Calculated properties

Task: estimate the PET-OMat-S (machine-learned potential) result for ZrV3O8 (space group P-4m2, #115).
Answer: frequency of the lowest Γ-point optical mode (negative values denote imaginary frequencies) -278.4 1/cm

Q: What does MACE-MPA-0 (machine-learned potential) give for Ti2MoRu (space group P4/mmm, #123)?
A: The frequency of the lowest Γ-point optical mode (negative values denote imaginary frequencies) is 135.8 1/cm.

Q: What does rev-vdW-DF2 give for 2H-molybdenum ditelluride?
A: The frequency of the lowest Γ-point optical mode (negative values denote imaginary frequencies) is 24.62 1/cm.

Task: estimate the DFT (PBEsol) result for ordered Ta0.25Nb0.75 (space group Fm-3m, #225) (on the lattice of TaW3).
Answer: frequency of the lowest Γ-point optical mode (negative values denote imaginary frequencies) 170.9 1/cm

Task: estimate the DFT (PBEsol) result for zinc-blende aluminium phosphide (space group F-43m, #216) (+2% biaxial strain in the (111) plane).
Answer: frequency of the lowest Γ-point optical mode (negative values denote imaginary frequencies) 415.4 1/cm, average high-frequency dielectric constant 8.403, long-wavelength refractive index n_∞ averaged over polarisation directions 2.899 and birefringence Δn (n_e − n_o) -0.035
In experiments on unstrained AlP (zinc-blende, F-43m), the electronic permittivity is 7.5. In experiments on unstrained AlP (zincblende, F-43m), the refractive index is 3.027 (300 K).

Task: estimate the SevenNet-l3i5 (machine-learned potential) result for AgCuGeS3 (space group Cm, #8).
Answer: frequency of the lowest Γ-point optical mode (negative values denote imaginary frequencies) 45.99 1/cm

Q: What does DFT (PBEsol) give for aluminium telluride (space group R3, #146)?
A: The frequency of the lowest Γ-point optical mode (negative values denote imaginary frequencies) is 33.72 1/cm.

Q: What does GFN1-xTB (tight binding) give for SiGe7 (space group Pmm2) (+1.5% shear strain between [100] and [010])?
A: The frequency of the lowest Γ-point optical mode (negative values denote imaginary frequencies) is 60.41 1/cm.

Q: What does DFT (PBE) give for cobalt(II) telluride (space group P6_3/mmc, #194) (+1.5% biaxial strain in the (0001) plane)?
A: The frequency of the lowest Γ-point optical mode (negative values denote imaginary frequencies) is 70.87 1/cm.

Task: estimate the PET-OMAD-S (machine-learned potential) result for LiMgP (space group Pnma, #62).
Answer: frequency of the lowest Γ-point optical mode (negative values denote imaginary frequencies) 133.4 1/cm

Task: estimate the MACE-MPA-0 (machine-learned potential) result for ordered MgSe0.25Te0.75 (space group P-4m2, #115) (-0.75% biaxial strain in the (100) plane).
Answer: frequency of the lowest Γ-point optical mode (negative values denote imaginary frequencies) 43.58 1/cm

Task: estimate the r2SCAN meta-GGA result for a sheet of NbWS4 (+2.4% biaxial strain in its plane).
Answer: frequency of the lowest Γ-point optical mode (negative values denote imaginary frequencies) 130.7 1/cm

Task: estimate the PET-OMat-S (machine-learned potential) result for Zr6C5N (space group C2/m).
Answer: frequency of the lowest Γ-point optical mode (negative values denote imaginary frequencies) 169.2 1/cm

Task: estimate the DFT-LDA result for Zn3S2Te (space group I-4m2, #119).
Answer: frequency of the lowest Γ-point optical mode (negative values denote imaginary frequencies) 50.93 1/cm

Q: What does DFT (PBEsol) give for GaAlNP (space group P3m1, #156) (+2.4% uniaxial strain along [11-20])?
A: The frequency of the lowest Γ-point optical mode (negative values denote imaginary frequencies) is 108.3 1/cm.

Task: estimate the PBEsol+U result for magnesium metatitanate (space group Pm-3m, #221) (at 8 GPa).
Answer: frequency of the lowest Γ-point optical mode (negative values denote imaginary frequencies) -231.7 1/cm